Crystal & System & Functional & Remark & Shortest Si–Si bond length [Å] & Length of the longest silicon–silicon bond [Å] & Substrate–adsorbate bond distance d(Si–Cl) [Å] \\
\hline
clean (100) surface of silicon with p(2×2) ordering of buckled dimers & surface Si atom (bonded to 3 Si, and to Cl of the adsorbate; 0.4 Å below the adsorbate-free surface's top heavy atom; one of 2 alike) beside intact adsorbed TaCl5, adsorbed at an areal density of 0.85/nm² & r2SCAN+rVV10 & partly dissociated, with a bond stretched by over 18%; at best metastable, as a reacted form is lower & 2.34 & 2.40 & 2.29 \\